Compound & Symmetry & System & Functional & Remark & Result \\
\hline
a-InGaZnO$_{4}$ at a low density of 5.53 g/cm³ & - & O atom (neighbours Ga at 1.84 Å (which has 4 O), Ga at 1.85 Å (4 O), Zn at 2.05 Å (5 O); 3.44 Å from the defect) at an O vacancy (charge 0; the missing O was bonded to 2 In and 1 Ga; nearest metals In at 1.5 Å, In at 2.0 Å, Ga at 2.9 Å, Ga at 3.2 Å and In at 3.2 Å) & LAK ΔSCF on r2SCAN geometries & not checked against measurements; a learned potential made the glass & O 1s binding energy relative to the average for oxygen in the defect-free film -0.07 eV \\
amorphous SiO2 with 4.1 OH per nm² & - & Hf atom (in C9H24HfN3; bonded to 3 N, and to O of the surface) of the adsorbed product of the step O-H* + Hf(NEtMe)4 → O-Hf(NEtMe)3* + HNEtMe, coverage 0.69 per nm² & r2SCAN+rVV10 & one small patch, and a learned potential made the glass; the surface is metastable, as it has a lower form; the product may have lower forms & shortest Hf–N bond 2.00 Å; maximum Hf–N bond length 2.10 Å; adsorbate–surface Hf–O bond length 1.97 Å; vertical position with respect to the top non-H surface atom prior to adsorption 1.1 Å \\
near-interface N dangling bond back-bonded to two Si for Si$_{3}$N$_{4}$ on polar GaN faces & - & 3.3 Å into the amorphous Si3N4 from interface 2, the N face, (000-1), of GaN against Si3N4, total charge 0, reaction: N-H → bare N + H on a nearby anion & HISS & one path at one site in one model; the reactants have a lower arrangement; not checked against measurements & barrier for the forward reaction 1.84 eV; total-energy change from initial to final state 1.31 eV \\
free-standing (111) slab of polar orthorhombic (Pca21) ZrO$_{2}$ with 8 cation layers & - & polar axis ∥ c, adsorbate-free & r2SCAN+rVV10 & not checked against measurements; includes the effect of the field from its faces' net charge & surface excess energy per unit area relative to the parent crystal, averaged over both sides 1.681 J/m^2; energy with respect to the bulk monoclinic (P21/c) phase 334.8 meV per cation \\
gaseous GeH3(NHMe) & - & name: (methylamino)germane & ωB97M-V//ωB97X-D3(BJ) & not checked against measurements & vertical ionization energy 8.93 eV; AIE 8.24 eV \\
single nickel atom substituted into the tungsten lattice 1.5 Å beneath the (100) face & - & - & rev-vdW-DF2 & this method missed its lab check on pure metals & substitutional formation energy referenced to ferromagnetic solid Ni and to solid W 0.74 eV; ΔE$_{seg}$ (this site minus the equivalent site at 4.6 Å depth) -0.41 eV \\
polar o-phase ZrO$_{2}$ (Pca2_1) doped with Ca on 3.12% of cation sites, with 1.56% of the O sites vacant for charge compensation and a further 1.56% vacant uncompensated & - & zero external stress, one Zr$_{31}$CaO$_{62}$ SQS supercell, one domain, index 1 for the long axis and 3 for the polar axis, pointing along P relative to fluorite & LDA & not checked against measurements & e$_{33}$ -1.79 C/m2; e$_{31}$ -0.57 C/m2; e$_{32}$ -1.55 C/m2; e$_{15}$ -0.04 C/m2; e$_{24}$ 0.81 C/m2 \\
the reactant complex of the gas-phase protolysis TaCl5 + HCOOH → Ta(HCOO)Cl4 + HCl & - & singlet & ωB97M-V//ωB97X-D3(BJ) & not checked against measurements & ΔH_298 with respect to the isolated reactants -87.5 kJ/mol \\
CaAuCd & Pnma & r2SCAN-relaxed structure, b < a < c & GGA-PBEsol & - & ballistic conductance per unit area across the (111) plane 0.481 ×10¹⁵ S/m² \\
gas-phase elimination of atomic bromine from FeBr$_{2}$(CO)$_{4}$⁺ yielding FeBr(CO)$_{4}$⁺ & - & - & ωB97M-V//ωB97X-D3(BJ) & not checked against measurements; a ground state's spin is unsure & ΔE$_{diss}$(0 K) 1.42 eV \\
Mn-substituted polar orthorhombic HfO$_{2}$ with Mn on 9.38% of cation sites and 4.69% of the O sites vacant to compensate it & - & zero pressure, one Hf$_{29}$Mn$_{3}$O$_{61}$ SQS & r2SCAN+rVV10 & the polar phase is strongly distorted & Z*(Mn), mean 2.53 e; Z*(Hf), mean 5.14 e; Z*(O), mean -2.57 e \\
Ge(100)(2×1)-Cl, one Cl atop each dimer atom & - & etch step (*Ge)2GeCl2 → the surface without it + GeCl2(g) (GeCl2 leaving; once the site has reacted with 1 HCl), periodic surface cell, 1.28 nm² in area & RPBE//r2SCAN+rVV10 & r2SCAN+rVV10 missed its lab check on barriers; a lower path may exist; includes the strain of a crowded layer & activation energy E$_{a}$ 0.51 eV; reverse activation energy from an intermediate 0.47 eV; overall activation barrier including product desorption (maximum energy increase from any state to a subsequent one) 0.89 eV \\
alpha-germanium telluride & - & S$_{\mathrm{Te}}$ & DD-RSH-CAM & this method missed its lab check & only stable charge state 0.00 e \\
the gas-phase reaction Be(OH)2 → Be(OH) + OH & - & - & PBE0-D3(BJ) & not checked against measurements & bond dissociation enthalpy, ΔH_298 554.3 kJ/mol; entropy of reaction at 298 K and 1 bar 143 J/(mol K) \\
gaseous 2-C4F6 & - & name: hexafluoro-2-butyne & PBE0-D3(BJ)//ωB97X-D3(BJ) & - & vertical ionization energy 12.39 eV; AIE 11.93 eV \\
cyclo[C(CHCH)CHCHCHCH] adsorbed on Ru(0001) & - & - & optB88-vdW//rev-vdW-DF2 & the same calculation in rev-vdW-DF2 missed its lab check & energy of formation from CH$_{4}$(g) and H$_{2}$(g) 5.40 eV \\